Simulation summary

FePt6Cu2 in No. 136 was studied in HSE06 hybrid DFT, where its calculated band gap equals 0.00 eV. Nb3Si(PO4)6 in No. 146 was studied in HSE06 hybrid DFT, where its calculated band gap equals 1.17 eV. CaSnS3 in No. 62 was studied in HSE06 hybrid DFT, where its calculated band gap equals 1.61 eV. Experimentally, CaSnS3 (orthorhombic, Pnma) has a band gap of 1.72 eV (film). Mn2OF3 in No. 63 was studied in r2SCAN+U, where its calculated band gap equals 0.48 eV. Within r2SCAN meta-GGA, LiCa2HgF8 in No. 2 is found to have a calculated band gap of 0.66 eV. Within HSE06 hybrid DFT, RbInNpCl6 in P42nm is found to have a calculated band gap of 2.41 eV. Sr2LaSe3 in C2/m was studied in HSE06 hybrid DFT, where its calculated band gap equals 0.00 eV. Rb3Al2H9 in No. 194 was studied in HSE06 hybrid DFT, where its calculated band gap equals 4.19 eV. Within HSE06 hybrid DFT, Tl2InTaCl8 in No. 10 is found to have a calculated band gap of 1.35 eV. C16H22ORu in No. 2 was studied in HSE06 hybrid DFT, where its calculated band gap equals 4.51 eV. Within HSE06 hybrid DFT, BaNiSi in No. 198 is found to have a calculated band gap of 0.00 eV. W2MoTe4S2 in No. 156 was studied in HSE06 hybrid DFT, where its calculated band gap equals 0.00 eV.